Simulation summary

Q: What does r2SCAN+rVV10 give for the neutral iodine vacancy (VI) in Cl8Cs5IS4U2 in #71 (I-rich)?
A: The unrelaxed E_form is 2.45 eV.

Q: What does r2SCAN+rVV10 give for a neutral In vacancy in In2S in P31m (site 3c at 0.29 0 0, In-rich)?
A: The unrelaxed E_form is 0.47 eV.

Q: What does r²SCAN give for a neutral N vacancy in Ga8As7N in F-43m (N-rich)?
A: The unrelaxed E_form is 2.19 eV.

Task: estimate the r²SCAN result for the neutral oxygen vacancy (VO) in delafossite CuGaO2 (O-rich).
Answer: unrelaxed E_form 5.33 eV and change in net magnetisation 0.0 Bohr magnetons

Q: What does r²SCAN give for a neutral Gd vacancy in Gd2ZnO4 in C2/m (site 4i at 0.11 0 0.45, Gd-rich)?
A: The unrelaxed E_form is 14.75 eV and the change in net magnetisation is 8 Bohr magnetons.

Q: What does r²SCAN give for a neutral Mn vacancy in HfMn6Sn6 in P6/mmm (Mn-rich)?
A: The unrelaxed E_form is 0.66 eV and the change in net magnetisation is 3.3 Bohr magnetons.

Task: estimate the r²SCAN result for the neutral gallium vacancy (VGa) in BGa7N8 in #8 (site 4b at 0.34 0.24 0.17, Ga-rich).
Answer: unrelaxed E_form 7.42 eV and change in net magnetisation 1 Bohr magnetons

Task: estimate the r²SCAN result for the neutral zinc vacancy (VZn) in Ni4SrZn8 in #139 (site 8i at 0.34 0 0, Zn-rich).
Answer: unrelaxed E_form 1.22 eV and change in net magnetisation 0.0 Bohr magnetons

Task: estimate the r²SCAN result for a neutral Ti vacancy in Ti4RuRh3 in P4/mmm (site 2g at 0 0 0.38, Ti-rich).
Answer: unrelaxed E_form 1.64 eV and change in net magnetisation 0.0 Bohr magnetons

Q: What does r²SCAN give for the neutral palladium vacancy (VPd) in GaPd3Sc4 in #166 (site 6c at 0 0 0.25, Pd-rich)?
A: The unrelaxed E_form is 2.23 eV and the change in net magnetisation is 0.0 Bohr magnetons.

Task: estimate the r²SCAN result for the neutral phosphorus vacancy (VP) in O25P6Si5 in #148 (P-rich).
Answer: unrelaxed E_form 16.19 eV and change in net magnetisation 1 Bohr magnetons

Task: estimate the r²SCAN result for a neutral C vacancy in LaB2C2 in P4/mbm (C-rich).
Answer: unrelaxed E_form 4.18 eV

Q: What does r²SCAN give for a neutral O vacancy in WO3 in P-421m (site 4e at 0.24 0.74 0.51, O-rich)?
A: The unrelaxed E_form is 6.10 eV and the change in net magnetisation is 0.0 Bohr magnetons.

Q: What does r²SCAN give for the neutral sulfur vacancy (VS) in O2STm2 in #164 (S-rich)?
A: The unrelaxed E_form is 5.17 eV and the change in total magnetization ΔM (4f moments not counted) is 0.0 Bohr magnetons.

Q: What does r²SCAN give for a neutral Sn vacancy in ZrIrSn in P-62c (Sn-rich)?
A: The unrelaxed E_form is 3.24 eV and the change in net magnetisation is 0.0 Bohr magnetons.

Q: What does r2SCAN+rVV10 give for the neutral silver vacancy (VAg) in AgAlCd2Se4 in #121 (Ag-rich)?
A: The unrelaxed E_form is 1.32 eV.

Task: estimate the r²SCAN result for the neutral tantalum vacancy (VTa) in B2GeTa5 in #140 (site 4c at 0 0 0, Ta-rich).
Answer: unrelaxed E_form 3.56 eV and change in net magnetisation 0.0 Bohr magnetons

Q: What does r2SCAN+rVV10 give for the neutral oxygen vacancy (VO) in C6F2N10O10 in #14 (site 4e at 0.34 0.54 0.27, O-rich)?
A: The unrelaxed E_form is 1.76 eV and the change in net magnetisation is 0.0 Bohr magnetons.

Task: estimate the r²SCAN result for the neutral boron vacancy (VB) in Al3B2Fe4 in #123 (B-rich).
Answer: unrelaxed E_form 2.17 eV and change in net magnetisation 0.0 Bohr magnetons

Task: estimate the r²SCAN result for the neutral germanium vacancy (VGe) in GeMgN4Sr3 in #52 (Ge-rich).
Answer: unrelaxed E_form 8.09 eV and change in net magnetisation 2 Bohr magnetons

Task: estimate the r²SCAN result for the neutral copper vacancy (VCu) in CuLaO8W2 in #2 (Cu-rich).
Answer: unrelaxed E_form 0.18 eV

Task: estimate the r²SCAN result for a neutral La vacancy in LaTa3O9 in P21/m (La-rich).
Answer: unrelaxed E_form 16.35 eV and change in net magnetisation 1 Bohr magnetons

Q: What does r²SCAN give for a neutral O vacancy in Ba3Al4O9 in P-1 (site 2i at 0.04 0.79 0.37, O-rich)?
A: The unrelaxed E_form is 6.51 eV and the change in net magnetisation is 0.0 Bohr magnetons.

Q: What does r²SCAN give for a neutral P vacancy in In3GaP4 in P-43m (P-rich)?
A: The unrelaxed E_form is 3.48 eV and the change in net magnetisation is 1 Bohr magnetons.